Simulation summary

We ran DFT-r2SCAN on EuPb3 (Pm-3m) and found that its bulk modulus is 43 GPa.
When S4SnTi (C2/m) is calculated with r²SCAN+rVV10, the bulk modulus is 36 GPa.
When Cu3NiO9P2 (P2_1/c) is calculated with r²SCAN+U, the bulk modulus is 125 GPa.
When GdOSn (P4/nmm) is calculated with DFT-r2SCAN, the bulk modulus is 76 GPa.
When CsS3 (P-1) is calculated with r²SCAN+rVV10, the bulk modulus is 16 GPa.
When Mg3Ni3O8Pd (R-3m) is calculated with r²SCAN+U, the bulk modulus is 162 GPa.
We ran DFT-r2SCAN on B4MgNi (Cmmm) and found that its bulk modulus is 194 GPa.
We ran DFT-r2SCAN on Lu3O7Ru (Amm2) and found that its bulk modulus is 150 GPa.